With r2SCAN+rVV10, we obtain for an unsupported 6-cation-layer Hf0.5Zr0.5O2 (001) slab cleaved from the tetragonal P42/nmc phase (cations ordered in alternating Hf and Zr planes, 4 H2O added to each face of the 26 Å² surface cell, Miller indices for a 3.6 × 3.6 × 5.2 Å cell) (remark: not checked against measurements; it may have no barrier to the lower form; some molecules are loosely bound and turn easily; sensitive to the arrangement of H; only metastable; the k-mesh can miss a band edge) an electron affinity (EA) from the bulk conduction band minimum, higher-vacuum-level face of 2.78 eV and an E_vac − E_CBM(bulk) at the face with the lower vacuum level of 2.69 eV.